With DFT (PBEsol), we obtain for Pb4SSe3 in P-6m2 a lowest ω$_{opt}$(Γ) (< 0 if imaginary) of 27.73 1/cm. Calculations on Cl1 Hg2 P1 in R3m (lattice fixed to that of Hg$_2$AsCl) with DFT-LDA yield an electronic DOS in a window of about ±0.2 eV centered on the Fermi energy of 0.129 states/eV per atom. Calculations on Pt1 Si5 W3 in Imm2 with DFT (PBE) yield an electronic DOS in a window of about ±0.2 eV centered on the Fermi energy of 0.509 states/eV per atom. With HSE06@PBE, we obtain for Al1 Ga1 In2 O6 in P$\bar{6}$m2 ((0001)-plane biaxial strain: +1%) a theoretical direct gap E$_g$,dir of 3.683 eV. With DFT (PBEsol), we obtain for a 2D form of Hf1 S4 V1 a lattice constant a of 3.392 Å, a length of lattice vector b of 5.890 Å, a nearest-neighbor distance averaged over all atoms of 2.401 Å and a vertical distance between the top and bottom atoms of 2.961 Å. Calculations on CdZnSSe in Pmm2 (+2.4% uniaxial strain along [010]) with Stillinger-Weber (force field) yield a mean atomic volume of 24.0 Å3/atom. Calculations on beta-Si$_3$N$_4$ in P6$_3$/m with DFT (PBEsol) yield a lowest ω$_{opt}$(Γ) (< 0 if imaginary) of 173.9 1/cm. Calculations on La1 Na1 O6 Ti2 in I$\bar{4}$2m with DFT (PBE) (remark: doubtful) yield a hole effective mass (harmonic mean over directions) of 1.984 m₀. With PBE+U, we obtain for O6 Sr1 V3 in R3m a lattice constant a of 11.56 Å and a unit-cell parameter c of 2.866 Å. Calculations on Ag1 Mn1 O2 in P6$_3$/mmc (lattice fixed to that of AgNiO$_2$) with DFT (PBEsol) yield a DOS at the Fermi level of 0.625 states/eV per atom, a DOS spin polarization near E$_F$ of -66.69 % and a largest local magnetic moment (spin contribution) of 2.159 μB. Calculations on AgMg2GaSe4 in Pmn21 (+3.6% biaxial strain in the (010) plane) with CHGNet 0.3.0 (machine-learned potential) yield a mean atomic volume of 26.8 Å3/atom. With DFT (PBE), we obtain for Cd3 Mg4 O7 in R$\bar{3}$m a mean atomic volume of 11.3 Å3/atom. With DFT (PBE), we obtain for Pd3Cu in Cmmm (-1.6% biaxial strain in the (001) plane) an electronic DOS in a window of about ±0.2 eV centered on the Fermi energy of 1.129 states/eV per atom, a Fermi velocity averaged over the Fermi surface of 3.189 10⁵ m/s and a ⟨σ$_∥$⟩ (tension positive) of -4.071 GPa. Calculations on a 2D form of Ga1 Sb1 Se2 Te1 (strained -0.5% along both in-plane axes) with DFT (r2SCAN) (remark: doubtful: it includes the strain energy of another functional's geometry) yield a strain energy E$_s$ of 2.402 meV/atom. Calculations on HfSi7C8 in P3m1 with DFT (PBEsol) yield a hole effective mass (harmonic mean over directions) of 0.824 m₀. With MACE-MPA-0 (machine-learned potential), we obtain for Co1 Fe6 Pt1 in P4/mmm ((110)-plane biaxial strain: +1.5%) a mean atomic volume of 12.6 Å3/atom.